DFT results

* UOBr2 (Cm, No. 8): r2SCAN+rVV10 shifted to the HSE06 gap zero-frequency electronic refractive index 2.21, electronic contribution to the dielectric constant 4.88, n(589 nm) 2.43, zero-frequency electronic birefringence Δn(0) 0.229, birefringence Δn at 589 nm 0.506, photon energy at which the direct absorption coefficient reaches 1 μm⁻¹ 2.48 eV